DFT results

[LAK on r2SCAN geometries] amorphous In-Ga-Zn-O (In:Ga:Zn = 3:1:2), O atom (neighbours Ga at 1.82 Å (which has 4 O), In at 2.13 Å (5 O), In at 2.17 Å (6 O); 2.49 Å from the defect) at interstitial H (charge -1; as H on metal; nearest metals Ga at 1.7 Å, In at 1.9 Å, Zn at 2.2 Å, Ga at 3.0 Å and In at 3.4 Å) (remark: such values missed their lab check; a learned potential made the glass; the structure isn't a minimum in HSE06; usually not the lowest form at this charge; the sign means little, as η is near 1): C_Q (e²qQ/h) of ¹⁷O = -3.92 MHz, asymmetry parameter of the nuclear quadrupole interaction = 0.90
[DFT (LDA)] GaN (wurtzite), Zn content 16.7% and Ta content 8.33% of cation sites, no applied stress, one SQS realization with cell contents Ga₃₆Zn₈Ta₄N₄₈ (remark: not checked against measurements): open-circuit longitudinal sound velocity along the c axis = 7.26 km s⁻¹
[DFT-r2SCAN] amorphous In-Ga-Zn-O (In:Ga:Zn = 1:2:1), Zn atom (bonded to 5 O; 2.67 Å from the defect) at interstitial H (charge +1; as a hydroxyl; nearest metals Ga at 2.4 Å, Zn at 2.7 Å, In at 2.7 Å, Ga at 2.8 Å and In at 3.0 Å) (remark: such values missed their lab check; a learned potential made the glass; the sign means little, as η is near 1): C_Q(⁶⁷Zn) = 15.0 MHz, asymmetry parameter of the nuclear quadrupole interaction = 0.90
[r2SCAN+rVV10] β-Si3N4(0001) with 6.0 NH2 and 6.0 NH per nm², reaction N-SiH2Cl* + NH2 → N-SiHCl* + NH3 (hydrogen abstraction by a radical; following N-H* + SiH2Cl2 → N-SiH2Cl* + HCl; the grafted Si is bonded to one NH of the surface), 1.50 nm² cell (remark: not checked against measurements): energy of the separated products relative to the separated reactants = -0.81 eV, relative energy of the adsorbed product state before desorption (separated reactants = 0) = -1.04 eV, desorption energy of the gas-phase product = 0.23 eV
[r2SCAN+rVV10] antipolar orthorhombic (Pbca) ZrO2 with Cr on 12.5% of the cation sites and compensating vacancies on 3.12% of the O sites, stress-free, one quasi-random Zr28Cr4O62 cell: effective coordination of Cr atoms = 5.7, average first-shell bond length of Cr = 2.028 Å, effective coordination of Zr atoms = 6.6, average first-shell bond length of Zr = 2.138 Å, effective coordination of O atoms = 3.4, average first-shell bond length of O = 2.124 Å
[DFT-r2SCAN] Si substituting for Al at the coincidence interface of RuAl(110) with Si-terminated 3C-SiC(111), one solute atom per 1.64 nm², matched at 13:20 surface cells, rotated by 16.1°, SiC strained by 0.8% and -1.3% (remark: not checked against measurements; an idealized interface, with no sites tried inside the SiC; the host has moments that may be an artifact): energy of the solute at its most stable segregation site minus that on a substitutional site in bulk RuAl = -0.19 eV
[HSE06 ΔSCF on r2SCAN+rVV10 geometries] bare (0001) surface of α-Al₂O₃, Si atom (in Cl5Si2; bonded to 2 Cl and Si, and to 3 O of the surface) of reacted Si2Cl6 (split into Cl5Si2 (on Al and O) and Cl (on Al)), areal coverage of 0.73 per square nanometer (remark: its lab check passed, but had no case like this; other products may be lower): Si 2p3/2 core-electron binding energy (CEBE) from the adsorbate-free substrate's vacuum level on a scale anchored to one measured line = 107.98 eV
[DFT-HSE06] wurtzite Zn₀.₆₇Mg₀.₃₃O doped with Sn (2.08% of cation sites), charge-compensated by cation vacancies (2.08% of cation sites), single-domain, fully relaxed Zn₃₀Mg₁₆SnO₄₈ supercell, one special quasi-random structure (remark: not checked against measurements; linear only in small strains): e31 = -0.50 C m⁻², e15 = -0.38 C m⁻², effective e31 of a clamped film = -1.54 C m⁻²